Calculated properties

At the r2SCAN level, BaAgZnAs2 (I-4m2) shows a bulk modulus B0 of 54 GPa.
At the r2SCAN level, F2 O1 Sn1 (P2_1) shows a CBM effective mass of 0.36 m₀.
According to r2SCAN+rVV10, La4PNSe2 (P2/m) has a real permittivity ε′ at 633 nm of 3.3 and an imaginary part of the dielectric function at 633 nm of 1.2.
According to r2SCAN, Au1 Eu1 (Pnma) has a Drude plasma energy ħΩ_p of 3.20 eV, an rms band velocity at the Fermi level of 3.91 ×10⁵ m/s, a ρ0 × λ of 20.8 ×10⁻¹⁶ Ω m², a minimum plasma frequency of 2.97 eV, a maximum plasma frequency of 3.37 eV and a resistivity–mean free path product along the best axis of 19.0 ×10⁻¹⁶ Ω m².
According to r2SCAN, ferroelectric perovskite cadmium titanate (Pna2_1) has an average Bader volume of Cd of 13.4 Å³, an average Bader volume of Ti of 6.8 Å³ and an average Bader volume of O of 11.7 Å³.
At the r2SCAN level, K4(H2P2O7)2·H2O (C2/c) shows a distance to the convex hull of 14 meV per atom, an atomization energy per atom of 4.57 eV atom⁻¹ and a crystal density of 2.29 g/cc. Experimentally, K2H2P2O7(H2O)0.5 (alloy, C2/c) has a density of 2.27 g/cm³.
At the r2SCAN level, Al2 Ca1 Pt1 (R3m) shows a Ca 3d partial density of states at the Fermi level per eV per Ca atom of 0.36, a Pt 5d partial density of states at the Fermi level per eV per Pt atom of 0.16 and an Al 3p partial density of states at the Fermi level per eV per Al atom of 0.40.
According to r2SCAN, Ca2 Cu3 Si1 (P6_3/mmc) has a color coordinate L* of 76, a CIELAB a* of -1, a color parameter b* of -6 and a CIE 1976 a,b chroma of 6.
At the r2SCAN level, Fe1 Mn1 Si2 (P2_1) shows a magnetic moment at the Mn site of 1.99 μB and a magnetic moment at the Fe site of 1.48 μB.
At the r2SCAN level, Ge2 Mg1 Ni3 (P6_3/mmc) shows a color coordinate L* of 78, a CIELAB a* of -1, a color parameter b* of 7 and a CIE 1976 a,b chroma of 7.
At the r2SCAN level, Hf3 N1 Zn1 (C2/m) shows a calculated energy gap of 0.00 eV.
At the r2SCAN+rVV10 level, LiGa(BO3)(OH)·H2O (Cc) shows a pressure coefficient of the band gap dE_g/dP of 84.2 meV/GPa, a calculated volume deformation potential of the band gap aV of -2.29 eV, a calculated logarithmic volume derivative of the minimum direct bandgap of -1.80 eV and a bulk modulus of 27.2 GPa.
According to HSE06, Cr1 F5 Mn1 (C2/c) has a largest unsigned sphere-projected magnetic moment among manganese sites of 4.19 μB and a largest unsigned sphere-projected magnetic moment among chromium sites of 2.44 μB.
At the r2SCAN level, gallium(III) sulfide (P6_122) shows a DOS effective mass md* of the conduction band of 0.29 m₀, an effective density of states in the conduction band at 300 K of 3.9e+18 per cm³, a spacing of the two lowest CBs of 0.20 eV, a hole mass of 1.2 m₀, a mdh* of 1.5 m₀ and a hole effective density of states (Nv) at 300 K of 4.4e+19 per cm³.
According to r2SCAN+rVV10, C8H12CuN18O6 (P-1) has an average Bader volume of Cu of 9.6 Å³, an average Bader volume of C of 7.4 Å³, an average Bader volume of O of 14.3 Å³, an average Bader volume of N of 11.5 Å³ and an average Bader volume of H of 4.4 Å³.
According to r2SCAN, Ho2Ru2O7 (Fd-3m) has an average Bader volume of Ho of 12.6 Å³, an average Bader volume of Ru of 11.1 Å³ and an average Bader volume of O of 11.7 Å³.